When a Zn atom (bonded to 4 O; 3.37 Å from the defect) at an O vacancy (charge +2; the missing O was bonded to 2 In and 2 Zn; nearest metals In at 2.2 Å, Zn at 2.3 Å, Zn at 2.4 Å, In at 2.6 Å and Zn at 3.4 Å) in amorphous In-Zn-O with In:Zn = 1:2 is calculated with r²SCAN (remark: not checked against measurements; a learned potential made the glass; includes a lasting rearrangement of the glass; without the cell's charged background, about 0.2 eV higher per unit of positive charge; with the core hole its sign may differ), the Zn 1s XPS binding energy shift (initial-state approximation) referenced to the mean of all Zn sites in the defect-free film is -0.07 eV and the initial-state Zn 1s core-level binding energy shift relative to the same atom in the defect-free structure is 0.18 eV.